Simulation summary

DD-PBE0 on HSE06 geometries gives B_Si–H_i in α-quartz SiO2 [P3221] (q = +1, S = 1/2, approximately C1 symmetry) (remark: HSE06, which gave the structure, may spread the hole too far) a summed spin population Σρ(B) of -0.02 electrons, a summed spin population Σρ(H) of 0.00 electrons, a summed spin population Σρ(O) of 1.03 electrons and a summed spin population Σρ(Si) of -0.01 electrons.